Simulation summary

compound, space group, system, method, remark, result
"Ni_Si in Ti5Si3(0001) (Si/Ti-terminated, site depth 5.1 Å)", -, -, BEEF-vdW on rescaled rev-vdW-DF2 geometries, the same calculation in rev-vdW-DF2 missed its lab check on pure metals, "substitutional defect formation energy E_f (μ_Ni from ferromagnetic bulk Ni, μ_Si from bulk Si) 1.62 eV"
the reaction SiH3OC(CH3)(CHC(CH3)(O))* → acac* + SiH3* on Pt(111), -, acac: acetylacetonate, r2SCAN+rVV10//rev-vdW-DF2, "the same calculation in rev-vdW-DF2 missed its lab check; a lower, chelated state may have been missed; the path may rise further; it probably has a faster way to split; only an estimate, as no saddle converged; further bonds break past the saddle", "intrinsic activation energy of the surface step, from the adsorbed reactant 0.03 eV"
V_In near the interface of coherently strained In0.5Ga0.5As on InP(001), -, "distance from interface 1 into In0.5Ga0.5As = 5.1 Å, 4 bonds to As", HISS, one site in one model; one charge is only metastable; the defect moves or rebonds away from this site; not converged with the cell's size; the same calculation in HSE06 missed its lab check, +1/0 CTL relative to the In0.5Ga0.5As VBM 1.06 eV
gaseous Hf(OMe)4(PMe3)⁺, -, "doublet, cation of: tetramethoxo(trimethylphosphine)hafnium", ωB97X-D3(BJ), -, largest ∠O–Hf–P 178 degrees
the reaction Ru(cyclo[CCHCHCHCH])(Cp)* → Ru(Cp)* + cyclo[CCHCHCHCH]* on Al/Ru-terminated RuAl(110), -, -, rev-vdW-DF2, "the barrier may be too low, as DFT didn't follow the whole path", "Ru-C bond length in the transition state (breaking bond) 2.89 Å; ν‡ (magnitude of the imaginary frequency, fixed slab) 8 cm^-1; Q_ads^TS (Bader, net) -1.06 e; ΔZPE‡ (forward) -0.08 eV"
zinc blende CdTe, No. 216, "H_{i}–V_{Cd} complex, charge +1, Cs symmetry, local vibrational mode: the 2nd highest of 3 found about its light atoms, a bend or wag of H across its bond to Te", r2SCAN, -, mode kinetic energy fraction on the defect H 0.98; angle between ⟨110⟩ and the displacement of the defect H atom 1 degrees
amorphous In-Ga-Zn oxide (In:Ga:Zn = 1:1:2), -, "O atom (bonded to 1 Ga and 2 Zn; 3.42 Å from the defect) at an O vacancy holding one H (charge -1; as H on metal; the missing O was bonded to 1 In, 1 Ga and 2 Zn; nearest metals In at 2.0 Å, Zn at 2.0 Å, Zn at 2.1 Å, Ga at 2.2 Å and Zn at 3.4 Å)", r2SCAN, "such values missed their lab check; a learned potential made the glass; metals trap two of the electrons, and in HSE06 such forms are almost never as stable as charge +1", ¹⁷O quadrupolar coupling constant C_Q 4.49 MHz; η (EFG) 0.29
perovskite-phase SrTiO3 with Ba occupying 4 of the Sr sites in 8 formula units, -, "one quasi-random cell, (111) film at -2% biaxial strain, space group Cc, pseudocubic axes a ≤ b ≤ c, single domain at 0 K and fixed strain", r2SCAN+rVV10 with PBEsol's Born charges and ε∞, "this method missed its lab check; functionals disagree over twofold along one direction; functionals disagree on whether it's polar; for one orientation of the dopants; the cell is polar, so this may be a frozen ferroelectric's response; omits the quantum motion that keeps real SrTiO3 non-polar", minimum principal static relative permittivity 146; second-largest principal static dielectric constant 154; maximum static dielectric eigenvalue ε_max 159
molecular O2 interstitial defect in amorphous GaZnO (Ga/Zn = 5/1), -, "next to a void, where at charge 0 it settles as molecular O2 in the triplet state, both O atoms lacking bonds to metal cations", HISS, "a learned potential made the glass; not checked against measurements, and a related check on crystals missed; one site in one model", effective U parameter (correlation energy) 0.38 eV
a-In-Zn-O (In:Zn = 1:2) containing an H_i defect, -, "number of atoms: 156, sample index: 6, Fermi level: CBM, reference: ½H2", r2SCAN, "a learned potential made the glass; the activation energy is too high, to judge by measurements", "E_f + Em (lowest formation energy, long-range migration barrier), q = +1 -0.13 eV"
bare Rh(111), -, "band of the bend of CH bonded to two C and Rh (the 2nd highest in wavenumber of 6 such; one mode per cell) at the reacting site before the step C5H5* + H* → CpH (earlier: CpH dissociates at a bond to H), 1.0 nm² cell", r2SCAN+rVV10, not checked against measurements, IR intensity per cell from the dynamic dipole normal to the surface 0.0 km/mol
substitutional Ga on an Al site near the amorphous Al2O3/amorphous InGaZn4O7 interface, -, "layer: amorphous Al2O3, distance from interface 2: 5.1 Å, bonded atoms: 5 O", HSE06, one site in one model, "total spin magnetic moment (q = 0) 0.00 μB; shortest bond length of the Ga atom, to O, charge state 0 1.870 Å; IAO-based partial atomic charge on Ga at total charge 0 1.15 e"